According to r2SCAN meta-GGA, the Cu_Mo–F_Mo pair (with F off-center) in molybdenum (Mo) (#229) (3.29 Å pair in a 108-site cell, parent sites 2.73 Å apart, 1 host atom common to both first shells, F–Mo coordination number 5) (remark: this method missed its lab check on indium's pairs in Cu and Ag; may include binding to the vacancy beside F; the interaction reaches far, so further shells and periodic images may matter) has an Eb (positive if bound) of 0.213 eV.